Computed values

## SrCuSF (P4/nmm), -1.2% uniaxial strain along [001]
HSE results
mean transverse strain: 0.325 %

## Pb3Cd2S3Te2 (R3m), +3% uniaxial strain along [1-100]
HSE results
mean transverse strain: -0.119 %

## 15R-ZnS (R3m), +0.75% uniaxial strain along [0001]
HSE results
mean transverse strain: -0.091 %

## 1T-palladium diselenide, +1.2% axial strain in the [0001] direction
r²SCAN results
mean transverse strain: -0.190 %

## NbSeSH (R3m, #160), -3% axial strain in the [11-20] direction
HSE06+D3 results
mean transverse strain: 0.575 %

## In5N2As2Sb (R3m, #160), -2% axial strain in the [0001] direction
r²SCAN results
mean transverse strain: 0.584 %

## stannite-type copper zinc tin sulfide, +1.5% axial strain in the [110] direction
HSE results
mean transverse strain: -0.403 %

## PtCo3 (I4/mmm, #139), -3% axial strain in the [001] direction
GGA-PBEsol results
mean transverse strain: 1.175 %

## wurtzite zinc telluride, +2% axial strain in the [11-20] direction
HSE results
mean transverse strain: -0.529 %

## GaRuU (P-62m, #189), +2.25% axial strain in the [0001] direction
GGA-PBEsol results
mean transverse strain: -1.045 %

## Nb2WSi3C6 (P3m1), -1% uniaxial strain along [1-100]
r²SCAN results
mean transverse strain: 0.244 %

## Sr6AgIn (I4/mmm), -1.5% uniaxial strain along [110]
r²SCAN results
mean transverse strain: 0.452 %

## Sc3RuIr2Al3 (P-62m), -2.4% uniaxial strain along [0001]
r²SCAN results
mean transverse strain: 0.734 %

## ilmenite zinc tin trioxide, -0.5% axial strain in the [0001] direction
r²SCAN results
mean transverse strain: 0.110 %

## PbSnPd5 (P4/mmm, #123), -0.5% axial strain in the [001] direction
r²SCAN results
mean transverse strain: 0.203 %

## In3PtPd2Ti3 (P-62m, #189), +3.6% axial strain in the [0001] direction
r²SCAN results
mean transverse strain: -1.114 %

## chalcopyrite copper gallium ditelluride, +1% axial strain in the [110] direction
HSE results
mean transverse strain: -0.264 %

## Cu2Ni3Co (P3m1, #156), -1.2% axial strain in the [11-20] direction
GGA-PBEsol results
mean transverse strain: 0.354 %

## Zn2Hg3S5 (I-4m2, #119), +0.5% axial strain in the [001] direction
HSE results
mean transverse strain: -0.199 %

## Mg3Hg2SSe4 (R3m, #160), +0.8% axial strain in the [0001] direction
HSE results
mean transverse strain: -0.214 %

## Zr4HfSe5Te5 (P3m1, #156), +3% axial strain in the [1-100] direction
r2SCAN+rVV10 results
mean transverse strain: -0.609 %

## ZnHg2MgTe4 (P-4m2, #115), +0.5% axial strain in the [001] direction
HSE results
mean transverse strain: -0.189 %

## Ti4HfN5 (I4/mmm, #139), +2.25% axial strain in the [110] direction
r²SCAN results
mean transverse strain: -0.408 %

## RhPd4Zn5 (P4/mmm), +3% uniaxial strain along [001]
r²SCAN results
mean transverse strain: -1.189 %